DFT results

Q: What does DFT-HSE06 give for In on Hf's site in HfO2 (Pca21) (charge -2, spin 1/2, about C1 symmetry, nucleus: O with 2 Hf at 1.97 to 2.06 Å and 1 In at 2.29 Å, 2.29 Å from the atom with the most spin) (remark: this charge is never the stable one; the electron may be partly the host's own)?
A: The isotropic ¹⁷O hyperfine constant A<sub>iso</sub> is -59.0 MHz, the anisotropic part b of the ¹⁷O hyperfine interaction (A∥ = a<sub>iso</sub> + 2b) is -5.49 MHz, the ¹⁷O quadrupolar coupling constant C<sub>Q</sub> is 1.75 MHz, the asymmetry parameter η is 0.56, the spin density integrated over the atom's Voronoi cell is 0.049 electrons and the N<sub>s</sub>↑ − N<sub>s</sub>↓ in the atom's PAW sphere is 0.006 electrons.